DFT results

With PET-OMat-S (machine-learned potential), we obtain for GeZrCSn [P3m1, no. 156] a ΔHf of 0.36 eV atom⁻¹.
Calculations on barium selenide [Fm-3m, no. 225] (cell parameters taken from SrSe) with GGA-PBE yield an ε∞ (isotropic average) of 5.836, a long-wavelength refractive index n∞ averaged over polarisation directions of 2.416 and a birefringence (ne − no) of 0.000. Measurements on unstrained BaSe (B1, Fm-3m) find a refractive index of 2.268 (at 589 nm). Measurements on unstrained BaSe (rock-salt, Fm-3m) find an electronic permittivity of 4.97.
With GGA-PBEsol, we obtain for HfTi3N4 [C2/m, no. 12] an atomic volume of 9.9 Å3/atom.
With GGA-PBE, we obtain for KNaMg2As2 [P4mm, no. 99] an electron effective mass of 0.12 m0.
With GGA-PBE, we obtain for Hf2ZrV2O10 [R3m, no. 160] a magnetic moment per atom of 0.13 μB per atom.
With PET-OMat-S (machine-learned potential), we obtain for orthorhombic iron ditelluride (-3% [010] uniaxial strain) (remark: without LO-TO splitting) a highest phonon wavenumber at q = 0 (without LO–TO splitting) of 277 cm-1.
Calculations on LuInSi2O7 [C2] with GGA-PBE yield a calculated band gap Eg of 3.63 eV.
With LAK, we obtain for TiNbSi4 [Pmma, no. 51] (-4.5% equibiaxial strain in (001), other strain components zero) a density of states within about 0.4 eV of the Fermi energy of 0.291 states/eV per atom.